Simulation summary

[PBEsol] CsLiI2 in Immm: computed bandgap energy = 3.7 eV
[HSE06] InAl3P2As2 in P3m1, neutral Al-on-In antisite, 72-atom cell: computed largest energy gap near the Fermi level = 2.358 eV, computed gap between the highest occupied and lowest unoccupied levels = 2.358 eV
[rVV10] TiBr2 in C2/m, sheet, 3 layers: valence band maximum below the vacuum level = 4.5 eV
[r2SCAN+rVV10] PbVAsO6 in P312: mean atomic volume = 13 Å³/atom
[WC] Cu3Al in Immm: D(E) averaged from about 0.4 eV below to about 0.4 eV above EF = 0.269 states/eV per atom
[PET-OMat-S (machine-learned potential)] MnFe6Co7 in P2/m: Hill-averaged shear modulus GH = 82.45 GPa, Hill-averaged Young's modulus = 212.9 GPa, Hill-averaged Poisson ratio = 0.291
[PBEsol] CsCl-type RhIn in Pm-3m, Ru_{In}, 1/16 substitution: energy of substitution = 2.4 eV
[HSE06] Ra2MgF6(100) slab in I4/mmm, film thickness 4.1 Å: valence band maximum below the vacuum level = 9.3 eV
[r2SCAN] Ni3Cu in Pmm2, Co_{Ni} (site 1 of 3), 1/24 substitution: unit-cell parameter a = 2.465 Å, b = 4.057 Å, c lattice constant = 4.302 Å, average distance from the dopant site to its 12 nearest neighbors = 2.477 Å, relative variation of the volume per atom = 0.147 %
[optB86b-vdW] Ca2Pd4SnGe3 in C222, Ga_{Ge} (4-fold site), 1/9 substitution: D(E) averaged from about 0.4 eV below to about 0.4 eV above EF = 0.471 states/eV per atom
[HSE06] Ge5S2Se2Te in Cm, V_{Ge}^{0} (site 5 of 5), 30-atom host supercell: computed largest energy gap near the Fermi level = 0.599 eV, computed gap between the highest occupied and lowest unoccupied levels = 0.000 eV
[r2SCAN] YCo2In(001) slab in Pmma, film thickness 7.1 Å: D(E) averaged from about 0.2 eV below to about 0.2 eV above EF = 0.654 states/eV per atom, spin polarization near EF = -5.80 %, maximum spin magnetic moment on a single atom = 1.881 μ_B